r2SCAN with HSE06 band edges predicts that a Ge_Si center in MgSi2B12 (space group Pnma) (Wyckoff position 4c at (0.42, 0.25, 0.1), growth conditions giving the defect its lowest formation energy) has a defect formation energy with EF halfway between the VBM and CBM of 0.03 eV.

r2SCAN+rVV10 with HSE06 band edges predicts that a Pb_Bi center in BiCuS2 (space group Pnma) (growth conditions most conducive to defect formation) has a defect formation energy with EF halfway between the VBM and CBM of 0.31 eV.

r2SCAN with HSE06 band edges predicts that a Ni_Cu center in Cu2Ga2Se3S (space group C2) (growth conditions most conducive to defect formation) has a defect formation energy with EF halfway between the VBM and CBM of 0.47 eV.

r2SCAN with HSE06 band edges predicts that a V_Hg center in ordered Mg0.5Hg0.5O (space group R-3m) (atomic chemical potentials pinned by the products of host decomposition) has a defect formation energy with EF halfway between the VBM and CBM of 2.26 eV.

r2SCAN+rVV10 with HSE06 band edges predicts that a V_Rb center in RbYS2 (space group R-3m) (growth conditions most conducive to defect formation) has a defect formation energy with EF halfway between the VBM and CBM of -0.04 eV.

r2SCAN+rVV10 with HSE06 band edges predicts that an Al_Mg center in ordered Mg0.4Cd0.6Se (space group I-4m2) (growth conditions most conducive to defect formation) has a defect formation energy with EF halfway between the VBM and CBM of -0.54 eV.

r2SCAN+rVV10 with HSE06 band edges gives a V_F center in CaSn2F6 (space group P-1) (most favourable growth environment for this defect, position 2i, (x, y, z) = (0.14, 0.92, 0.4)) a defect formation energy with EF halfway between the VBM and CBM of 0.77 eV.

r2SCAN+rVV10 with HSE06 band edges predicts that a Li_i center in WO(P2O7) (space group C2/m) (growth conditions most conducive to defect formation) (remark: further charges may be stable) has a defect formation energy with EF halfway between the VBM and CBM of -0.73 eV.